formula; space group; case; method; remark; result; experimental value
AlAs3Ga2; No. 8; -; PET-OMat-S (machine-learned potential); without LO-TO splitting; highest phonon wavenumber at q = 0 (without LO–TO splitting) 359 cm⁻¹; -
BCa3N3; No. 123; +0.75% strain applied along the [100] axis; PET-OMat-S (machine-learned potential); -; "elastic strain energy 0.322 meV per atom; uniaxial normal stress (compression negative) 1.002 GPa"; -
B7N8Sb; No. 35; -; GFN1-xTB (tight binding); without LO-TO splitting; highest phonon wavenumber at q = 0 (without LO–TO splitting) 1478 cm⁻¹; -
Ga2Al3P5; I-4m2; at 6 GPa; HSE06; -; calculated lowest direct band-gap energy E_dir 2.234 eV; -
S2W; -; 2D form, biaxial strain ε∥ = -2%; WC; -; electron affinity (EA) 3.7 eV; -
Ga3N8Sc2Y3; No. 8; -; PET-OMat-S (machine-learned potential); without LO-TO splitting; highest phonon wavenumber at q = 0 (without LO–TO splitting) 678 cm⁻¹; -
antifluorite Na2Se; Fm-3m; +2% uniaxial strain along [001], other dimensions held; MS2; -; "elastic strain energy 1.394 meV per atom; uniaxial normal stress (compression negative) 0.955 GPa"; -
LuCl3; -; sheet; PBEsol; doubtful; ionization energy 8.3 eV; -
HfO4Si; No. 65; P = 1.5 GPa; PBEsol; -; "lattice parameter a 6.318 Å; lattice parameter b 6.487 Å; c 2.940 Å; ρ_calc 7.457 g/cm^3; average distance from each atom to its closest neighbor 1.844 Å; shortest Si–neighbor distance in the first coordination shell 1.764 Å"; HfO4Si (tetragonal, I41/amd) at ambient pressure: density = 7 g/cm³ (298 K)
CrN; I4/mmm; -1.2% biaxial strain in the (001) plane; LDA; -; "maximum atom-resolved spin moment 1.481 μ_B; elastic strain energy 6.134 meV per atom; direction-averaged in-plane stress σip (positive for tension) -10.07 GPa"; unstrained CrN (NaCl type): ordered moment = 2.4 μB (for Cr, low temperature, neutron diffraction)
Mg2O3Zn; No. 139; -; SevenNet-0 (machine-learned potential); -; lowest zone-center optical phonon frequency (negative if imaginary) 152.7 cm⁻¹; -
Al2AsGa2P3; No. 6; P = 1 GPa; PBE; doubtful; me* 0.30 m0; -